DFT results

DFT (LDA) run on NbSe2, sheet (remark: without LO-TO splitting) finished: top optical phonon = 296 cm⁻¹